| Formula | Space group | System | Theory | Theoretical minimum vertical band gap [eV] | experimental value |
|---|---|---|---|---|---|
| Sc2InAlN4 | R-3m | - | SCAN | 2.557 | - |
| InGaAl2O6 | R3 | -1% axial strain in the [0001] direction | HSE06@PBE | 5.185 | - |
| Bi2Te3 | R-3m | +1.6% equibiaxial strain in (0001), other strain components zero | GGA-PBE | 0.221 | unstrained Bi2Te3 (R-3m): smallest direct gap = 0.18 eV |
| Li4MgGeO4 | C2/m | at 7.5 GPa | GGA-PBEsol | 1.576 | - |